First-principles data

formula  space group  functional  result  observed
Sr-La-Rh compound Sr2LaRh  P4/nmm  r2SCAN meta-GGA  electronic density of states at the Fermi level N(EF) 0.56 per eV per atom; bare Sommerfeld coefficient 5.24 mJ/(mol K²)  -
Ba-Au-Al compound Ba12Au6Al  Im-3  r2SCAN meta-GGA  electronic density of states at the Fermi level N(EF) 0.76 per eV per atom; bare Sommerfeld coefficient 34.0 mJ/(mol K²)  -
La4PdGa3  Pmm2  r2SCAN meta-GGA  electronic density of states at the Fermi level N(EF) 0.68 per eV per atom; bare Sommerfeld coefficient 12.80 mJ/(mol K²)  -
Ba8RhAu2  C2/m  r2SCAN+rVV10  electronic density of states at the Fermi level N(EF) 0.74 per eV per atom; bare Sommerfeld coefficient 19.2 mJ/(mol K²)  -
barium platinum sulfide Ba8Pt3S  R-3m  r2SCAN+rVV10  electronic density of states at the Fermi level N(EF) 0.62 per eV per atom; bare Sommerfeld coefficient 17.5 mJ/(mol K²)  -
Ba-Sr-Zn compound BaSr2Zn2  C2/c  r2SCAN meta-GGA  electronic density of states at the Fermi level N(EF) 0.64 per eV per atom; bare Sommerfeld coefficient 7.50 mJ/(mol K²)  -
Co2AgZn3  Cmmm  r2SCAN meta-GGA  electronic density of states at the Fermi level N(EF) 0.25 per eV per atom; bare Sommerfeld coefficient 3.48 mJ/(mol K²)  -
CaMgSb2  Pnma  r2SCAN+rVV10  electronic density of states at the Fermi level N(EF) 0.09 per eV per atom; bare Sommerfeld coefficient 0.80 mJ/(mol K²)  -
B2 MgLa  -  r2SCAN meta-GGA  electronic density of states at the Fermi level N(EF) 0.91 per eV per atom; bare Sommerfeld coefficient 4.30 mJ/(mol K²); density 4.29 g cm⁻³  Sommerfeld coefficient = 6.8 mJ/(mol K²) (specific heat)
sodium lead cerium sulfide Na3PbCe2S6  C2/m  r2SCAN meta-GGA  electronic density of states at the Fermi level N(EF) 0.88 per eV per atom; bare Sommerfeld coefficient 24.7 mJ/(mol K²)  -
Ce2HfGeN5  Cmc21  r2SCAN meta-GGA  electronic density of states at the Fermi level N(EF) 0.46 per eV per atom; bare Sommerfeld coefficient 9.63 mJ/(mol K²)  -
calcium tin phosphide Ca4SnP  P4/mmm  r2SCAN meta-GGA  electronic density of states at the Fermi level N(EF) 0.19 per eV per atom; bare Sommerfeld coefficient 2.76 mJ/(mol K²)  -
molybdenum cobalt boride Mo2CoB2  P4/mbm  r2SCAN meta-GGA  electronic density of states at the Fermi level N(EF) 0.45 per eV per atom; bare Sommerfeld coefficient 5.30 mJ/(mol K²)  -
PaNpO4  P4/mmm  r2SCAN meta-GGA  electronic density of states at the Fermi level N(EF) 0.14 per eV per atom; bare Sommerfeld coefficient 2.04 mJ/(mol K²)  -
barium sulfide Ba2S  P4/nmm  r2SCAN+rVV10  electronic density of states at the Fermi level N(EF) 0.53 per eV per atom; bare Sommerfeld coefficient 3.75 mJ/(mol K²)  -